Relaxed structures from a DFT study of SiCl3OH adsorbed on Si-terminated tetragonal WSi2(112) precovered with 12.9 O per nm²

They can include metastable forms and reference structures, such as a clean host or a free molecule. Learned potentials proposed many of the starting structures, and made any amorphous part.

A slab (Cl3HO17Si61W24), relaxed in rev-vdW-DF2 with the first 48 atoms held:
106
Lattice="12.8777 0 0 -3.2607 9.6582 0 0 0 27.5" pbc="T T F"
Si 3.079 3.092 6
Si 9.518 3.092 6
Si -0.154 6.311 6
Si 6.285 6.311 6
Si 3.051 9.531 6
Si 9.49 9.531 6
Si 5.51 2.3 6.67
Si 11.949 2.3 6.67
Si 2.276 5.519 6.67
Si 8.715 5.519 6.67
Si -0.957 8.739 6.67
Si 5.482 8.739 6.67
W 1.479 1.485 7.322
W 7.918 1.485 7.322
W 4.685 4.705 7.322
W 11.124 4.705 7.322
W 1.451 7.924 7.322
W 7.89 7.924 7.322
Si 3.887 0.671 7.973
Si 10.326 0.671 7.973
Si 0.654 3.89 7.973
Si 7.093 3.89 7.973
Si 3.86 7.109 7.973
Si 10.299 7.109 7.973
Si 3.085 3.098 8.643
Si 9.524 3.098 8.643
Si -0.148 6.317 8.643
Si 6.29 6.317 8.643
Si 3.057 9.537 8.643
Si 9.496 9.537 8.643
W 5.493 2.283 9.294
W 11.932 2.283 9.294
W 2.26 5.503 9.294
W 8.699 5.503 9.294
W -0.973 8.722 9.294
W 5.465 8.722 9.294
Si 1.462 1.468 9.946
Si 7.901 1.468 9.946
Si 4.668 4.688 9.946
Si 11.107 4.688 9.946
Si 1.435 7.907 9.946
Si 7.874 7.907 9.946
Si 3.893 0.676 10.616
Si 10.332 0.676 10.616
Si 0.66 3.896 10.616
Si 7.099 3.896 10.616
Si 3.866 7.115 10.616
Si 10.304 7.115 10.616
W 3.1 3.115 11.249
W 9.517 3.085 11.182
W -0.156 6.327 11.188
W 6.28 6.324 11.224
W 3.068 9.521 11.188
W 9.495 9.534 11.218
Si 5.531 2.305 12.013
Si 2.144 5.479 12.047
Si 8.705 5.564 12.016
Si -0.963 8.817 12.047
Si 11.846 2.218 12.086
Si 5.384 8.661 12.098
Si 8.054 1.484 12.538
Si 4.888 4.655 12.5
Si 11.18 4.748 12.533
Si 1.587 7.949 12.56
Si 8.027 7.948 12.589
Si 1.637 1.59 12.664
W 7.241 3.856 13.135
W 10.414 7.117 13.123
W 10.293 0.545 13.233
W 4.041 0.682 13.181
W 0.512 3.864 13.191
W 3.816 6.962 13.274
O 5.998 0.643 14.475
O 9.163 3.877 14.477
O -0.521 7.093 14.563
Si 6.926 5.673 14.742
Si 5.625 8.62 14.719
Si -2.714 8.959 14.693
O 12.322 0.562 14.771
O 3.248 5.778 14.774
Si 9.681 5.476 14.925
O 5.861 6.931 14.907
Si 6.661 2.199 14.974
Si -0.506 2.294 14.977
Si 9.506 2.252 14.964
Si 2.028 4.675 15.017
Si 0.072 8.67 14.954
Si 2.926 8.693 14.992
Si 3.885 2.305 15.085
Si -0.377 5.451 15.057
O 8.247 5.971 15.697
O -1.393 9.24 15.678
O 8.072 1.999 15.848
O 10.931 2.459 15.835
O 2.789 3.328 15.823
O 4.372 8.834 15.836
O 5.296 2.602 15.894
O 11.031 5.287 15.881
O 1.488 8.433 15.853
O 0.926 5.338 16.116
H 1.488 2.614 16.351
O 0.539 2.241 16.534
Cl 12.022 0.076 18.105
Si 0.162 1.827 18.133
Cl 1.967 1.62 19.033
Cl -0.917 3.302 18.976

A slab (Cl3HO17Si61W24), relaxed in rev-vdW-DF2 with the first 48 atoms held:
106
Lattice="12.8777 0 0 -3.2607 9.6582 0 0 0 27.5" pbc="T T F"
Si 3.079 3.092 6
Si 9.518 3.092 6
Si -0.154 6.311 6
Si 6.285 6.311 6
Si 3.051 9.531 6
Si 9.49 9.531 6
Si 5.51 2.3 6.67
Si 11.949 2.3 6.67
Si 2.276 5.519 6.67
Si 8.715 5.519 6.67
Si -0.957 8.739 6.67
Si 5.482 8.739 6.67
W 1.479 1.485 7.322
W 7.918 1.485 7.322
W 4.685 4.705 7.322
W 11.124 4.705 7.322
W 1.451 7.924 7.322
W 7.89 7.924 7.322
Si 3.887 0.671 7.973
Si 10.326 0.671 7.973
Si 0.654 3.89 7.973
Si 7.093 3.89 7.973
Si 3.86 7.109 7.973
Si 10.299 7.109 7.973
Si 3.085 3.098 8.643
Si 9.524 3.098 8.643
Si -0.148 6.317 8.643
Si 6.29 6.317 8.643
Si 3.057 9.537 8.643
Si 9.496 9.537 8.643
W 5.493 2.283 9.294
W 11.932 2.283 9.294
W 2.26 5.503 9.294
W 8.699 5.503 9.294
W -0.973 8.722 9.294
W 5.465 8.722 9.294
Si 1.462 1.468 9.946
Si 7.901 1.468 9.946
Si 4.668 4.688 9.946
Si 11.107 4.688 9.946
Si 1.435 7.907 9.946
Si 7.874 7.907 9.946
Si 3.893 0.676 10.616
Si 10.332 0.676 10.616
Si 0.66 3.896 10.616
Si 7.099 3.896 10.616
Si 3.866 7.115 10.616
Si 10.304 7.115 10.616
W 3.1 3.115 11.25
W 9.517 3.085 11.182
W -0.157 6.327 11.188
W 6.28 6.324 11.224
W 3.068 9.521 11.188
W 9.495 9.534 11.218
Si 5.531 2.305 12.013
Si 2.143 5.479 12.047
Si 8.705 5.564 12.016
Si -0.963 8.818 12.047
Si 11.846 2.219 12.086
Si 5.384 8.661 12.097
Si 8.053 1.484 12.538
Si 4.887 4.655 12.5
Si 11.18 4.748 12.532
Si 8.027 7.948 12.589
Si 1.587 7.95 12.559
Si 1.637 1.59 12.664
W 7.241 3.856 13.135
W 10.414 7.117 13.123
W 10.293 0.545 13.234
W 4.041 0.682 13.181
W 0.511 3.865 13.191
W 3.816 6.963 13.274
O 5.997 0.644 14.475
O 9.162 3.877 14.477
O -0.522 7.093 14.562
Si 6.924 5.673 14.742
Si 5.624 8.62 14.718
Si -2.715 8.96 14.693
O 12.32 0.562 14.771
O 3.245 5.782 14.773
Si 9.68 5.476 14.925
O 5.86 6.931 14.907
Si 6.66 2.2 14.974
Si -0.508 2.295 14.975
Si 9.505 2.252 14.964
Si 2.028 4.675 15.018
Si 0.07 8.671 14.955
Si 2.925 8.694 14.992
Si 3.885 2.307 15.085
Si -0.378 5.452 15.057
O 8.246 5.972 15.697
O -1.395 9.24 15.678
O 8.071 1.999 15.848
O 10.93 2.461 15.835
O 2.793 3.333 15.821
O 4.371 8.834 15.836
O 5.296 2.602 15.895
O 11.03 5.289 15.881
O 1.487 8.434 15.852
O 0.925 5.339 16.116
H 1.48 2.612 16.357
O 0.535 2.24 16.536
Cl 11.988 0.111 18.124
Si 0.149 1.849 18.139
Cl 1.951 1.628 19.042
Cl -0.911 3.346 18.968

A slab (Cl3HO17Si61W24), relaxed in rev-vdW-DF2 with the first 48 atoms held:
106
Lattice="12.8777 0 0 -3.2607 9.6582 0 0 0 27.5" pbc="T T F"
Si 3.079 3.092 6
Si 9.518 3.092 6
Si -0.154 6.311 6
Si 6.285 6.311 6
Si 3.051 9.531 6
Si 9.49 9.531 6
Si 5.51 2.3 6.67
Si 11.949 2.3 6.67
Si 2.276 5.519 6.67
Si 8.715 5.519 6.67
Si -0.957 8.739 6.67
Si 5.482 8.739 6.67
W 1.479 1.485 7.322
W 7.918 1.485 7.322
W 4.685 4.705 7.322
W 11.124 4.705 7.322
W 1.451 7.924 7.322
W 7.89 7.924 7.322
Si 3.887 0.671 7.973
Si 10.326 0.671 7.973
Si 0.654 3.89 7.973
Si 7.093 3.89 7.973
Si 3.86 7.109 7.973
Si 10.299 7.109 7.973
Si 3.085 3.098 8.643
Si 9.524 3.098 8.643
Si -0.148 6.317 8.643
Si 6.29 6.317 8.643
Si 3.057 9.537 8.643
Si 9.496 9.537 8.643
W 5.493 2.283 9.294
W 11.932 2.283 9.294
W 2.26 5.503 9.294
W 8.699 5.503 9.294
W -0.973 8.722 9.294
W 5.465 8.722 9.294
Si 1.462 1.468 9.946
Si 7.901 1.468 9.946
Si 4.668 4.688 9.946
Si 11.107 4.688 9.946
Si 1.435 7.907 9.946
Si 7.874 7.907 9.946
Si 3.893 0.676 10.616
Si 10.332 0.676 10.616
Si 0.66 3.896 10.616
Si 7.099 3.896 10.616
Si 3.866 7.115 10.616
Si 10.304 7.115 10.616
W 9.519 3.082 11.183
W -0.156 6.325 11.189
W 6.278 6.324 11.227
W 3.067 9.523 11.185
W 9.497 9.534 11.22
W 3.1 3.116 11.255
Si 5.536 2.308 12.011
Si 2.137 5.472 12.043
Si 8.704 5.556 12.014
Si -0.958 8.812 12.044
Si 11.849 2.222 12.085
Si 5.378 8.658 12.106
Si 8.057 1.484 12.54
Si 4.894 4.655 12.507
Si 11.187 4.738 12.536
Si 1.574 7.958 12.549
Si 8.023 7.937 12.579
Si 1.64 1.587 12.666
W 7.247 3.855 13.144
W 10.415 7.102 13.116
W 10.305 0.54 13.231
W 4.044 0.693 13.18
W 0.515 3.86 13.209
W 3.782 6.969 13.278
O 6.016 0.644 14.456
O 9.182 3.866 14.477
O -0.544 7.127 14.605
Si -2.777 8.945 14.613
O 12.243 0.532 14.712
Si 5.633 8.603 14.719
Si 6.945 5.666 14.768
O 3.178 5.865 14.758
Si 9.695 5.463 14.928
Si 0.053 8.707 14.944
Si 6.704 2.183 14.986
Si 9.539 2.246 14.967
Si -0.499 2.268 14.967
O 5.906 6.934 14.959
Si 2.908 8.704 14.988
Si 3.958 2.367 15.083
Si 2.031 4.661 15.052
Si -0.367 5.467 15.074
O -1.478 9.322 15.642
O 8.274 5.952 15.715
O 10.961 2.468 15.846
O 2.969 3.465 15.77
O 4.361 8.814 15.82
O 8.115 1.977 15.854
O 5.367 2.562 15.933
O 11.04 5.292 15.89
O 1.465 8.465 15.852
O 0.926 5.345 16.135
H 1.235 1.162 16.305
O 0.56 1.883 16.55
Si 0.064 1.769 18.171
Cl 11.599 0.258 18.341
Cl -0.678 3.545 18.733
Cl 1.769 1.294 19.166

A slab (Cl3HO17Si61W24), relaxed in rev-vdW-DF2 with the first 48 atoms held:
106
Lattice="12.8777 0 0 -3.2607 9.6582 0 0 0 27.5" pbc="T T F"
Si 3.079 3.092 6
Si 9.518 3.092 6
Si -0.154 6.311 6
Si 6.285 6.311 6
Si 3.051 9.531 6
Si 9.49 9.531 6
Si 5.51 2.3 6.67
Si 11.949 2.3 6.67
Si 2.276 5.519 6.67
Si 8.715 5.519 6.67
Si -0.957 8.739 6.67
Si 5.482 8.739 6.67
W 1.479 1.485 7.322
W 7.918 1.485 7.322
W 4.685 4.705 7.322
W 11.124 4.705 7.322
W 1.451 7.924 7.322
W 7.89 7.924 7.322
Si 3.887 0.671 7.973
Si 10.326 0.671 7.973
Si 0.654 3.89 7.973
Si 7.093 3.89 7.973
Si 3.86 7.109 7.973
Si 10.299 7.109 7.973
Si 3.085 3.098 8.643
Si 9.524 3.098 8.643
Si -0.148 6.317 8.643
Si 6.29 6.317 8.643
Si 3.057 9.537 8.643
Si 9.496 9.537 8.643
W 5.493 2.283 9.294
W 11.932 2.283 9.294
W 2.26 5.503 9.294
W 8.699 5.503 9.294
W -0.973 8.722 9.294
W 5.465 8.722 9.294
Si 1.462 1.468 9.946
Si 7.901 1.468 9.946
Si 4.668 4.688 9.946
Si 11.107 4.688 9.946
Si 1.435 7.907 9.946
Si 7.874 7.907 9.946
Si 3.893 0.676 10.616
Si 10.332 0.676 10.616
Si 0.66 3.896 10.616
Si 7.099 3.896 10.616
Si 3.866 7.115 10.616
Si 10.304 7.115 10.616
W 9.524 3.079 11.186
W -0.159 6.323 11.188
W 6.278 6.324 11.227
W 3.062 9.529 11.181
W 9.5 9.537 11.231
W 3.1 3.116 11.257
Si 5.528 2.304 12.014
Si 8.706 5.559 12.017
Si -0.954 8.81 12.046
Si 11.855 2.211 12.068
Si 2.142 5.477 12.06
Si 5.362 8.66 12.116
Si 8.05 1.487 12.539
Si 4.897 4.643 12.502
Si 11.183 4.746 12.532
Si 1.579 7.949 12.542
Si 8.02 7.953 12.588
Si 1.644 1.577 12.673
W 7.239 3.855 13.141
W 10.416 7.119 13.128
W 10.297 0.558 13.232
W 4.052 0.674 13.179
W 0.516 3.861 13.196
W 3.788 6.948 13.262
O 6.039 0.629 14.45
O 9.145 3.884 14.488
O -0.498 7.082 14.568
Si -0.75 2.244 14.69
Si 6.924 5.682 14.732
Si -2.65 8.964 14.697
O 3.203 5.841 14.77
Si 9.681 5.486 14.929
O 5.884 6.964 14.866
O 12.288 0.491 14.951
Si 6.66 2.184 14.979
Si 9.474 2.263 14.965
Si 0.116 8.654 14.957
Si 2.978 8.688 14.973
Si 5.821 8.675 14.95
Si 3.901 2.311 15.103
Si 2.037 4.654 15.059
Si -0.369 5.439 15.078
O 8.244 5.981 15.698
O -1.345 9.229 15.692
O 10.904 2.461 15.842
O 2.919 3.422 15.776
O 1.542 8.423 15.838
O 8.068 1.984 15.863
O 5.323 2.537 15.929
O 11.028 5.288 15.883
O 4.408 8.823 15.85
O 0.925 5.331 16.134
H 7.79 9.445 16.078
O 7.015 8.902 16.419
Si 7.001 8.56 18.088
Cl 5.983 6.84 18.329
Cl 8.963 8.406 18.571
Cl 9.38 0.441 19.043

A slab (Cl3HO17Si61W24), relaxed in rev-vdW-DF2 with the first 48 atoms held:
106
Lattice="12.8777 0 0 -3.2607 9.6582 0 0 0 27.5" pbc="T T F"
Si 3.079 3.092 6
Si 9.518 3.092 6
Si -0.154 6.311 6
Si 6.285 6.311 6
Si 3.051 9.531 6
Si 9.49 9.531 6
Si 5.51 2.3 6.67
Si 11.949 2.3 6.67
Si 2.276 5.519 6.67
Si 8.715 5.519 6.67
Si -0.957 8.739 6.67
Si 5.482 8.739 6.67
W 1.479 1.485 7.322
W 7.918 1.485 7.322
W 4.685 4.705 7.322
W 11.124 4.705 7.322
W 1.451 7.924 7.322
W 7.89 7.924 7.322
Si 3.887 0.671 7.973
Si 10.326 0.671 7.973
Si 0.654 3.89 7.973
Si 7.093 3.89 7.973
Si 3.86 7.109 7.973
Si 10.299 7.109 7.973
Si 3.085 3.098 8.643
Si 9.524 3.098 8.643
Si -0.148 6.317 8.643
Si 6.29 6.317 8.643
Si 3.057 9.537 8.643
Si 9.496 9.537 8.643
W 5.493 2.283 9.294
W 11.932 2.283 9.294
W 2.26 5.503 9.294
W 8.699 5.503 9.294
W -0.973 8.722 9.294
W 5.465 8.722 9.294
Si 1.462 1.468 9.946
Si 7.901 1.468 9.946
Si 4.668 4.688 9.946
Si 11.107 4.688 9.946
Si 1.435 7.907 9.946
Si 7.874 7.907 9.946
Si 3.893 0.676 10.616
Si 10.332 0.676 10.616
Si 0.66 3.896 10.616
Si 7.099 3.896 10.616
Si 3.866 7.115 10.616
Si 10.304 7.115 10.616
W 3.099 3.12 11.25
W 9.523 3.08 11.186
W -0.159 6.326 11.189
W 6.278 6.325 11.223
W 3.069 9.523 11.185
W 9.496 9.536 11.219
Si 5.526 2.305 12.015
Si 2.143 5.481 12.037
Si 8.701 5.561 12.02
Si 11.851 2.212 12.07
Si 5.381 8.661 12.092
Si -0.965 8.819 12.055
Si 8.057 1.483 12.545
Si 4.891 4.652 12.501
Si 11.176 4.75 12.531
Si 8.025 7.949 12.585
Si 1.574 7.955 12.553
Si 1.647 1.591 12.664
W 7.237 3.85 13.137
W 10.407 7.119 13.127
W 4.044 0.681 13.18
W 0.512 3.871 13.191
W 10.312 0.551 13.251
W 3.797 6.963 13.28
O 6.005 0.637 14.451
O 9.141 3.865 14.475
O -0.526 7.092 14.559
Si -0.733 2.254 14.705
Si 6.908 5.657 14.75
Si 5.621 8.606 14.706
Si -2.718 8.943 14.741
O 12.3 0.532 14.832
O 3.161 5.849 14.755
Si 9.662 5.469 14.921
O 5.855 6.923 14.912
Si 6.656 2.187 14.984
Si 9.486 2.249 14.994
Si -0.393 5.446 15.047
Si 0.074 8.666 14.972
Si 2.931 8.699 14.983
Si 3.889 2.317 15.113
Si 2.015 4.649 15.058
O 8.232 5.958 15.691
O -1.38 9.266 15.661
O 10.921 2.491 15.837
O 2.908 3.434 15.779
O 1.508 8.42 15.837
O 4.375 8.832 15.824
O 8.062 1.982 15.861
O 5.316 2.553 15.922
O 11.017 5.279 15.86
O 0.895 5.341 16.136
H 0.355 6.541 17.537
O -0.264 7.254 17.81
Cl 9.683 7.751 18.143
Si -1.442 6.974 18.887
Cl 11.19 4.984 19.262
Cl -1.05 7.944 20.637
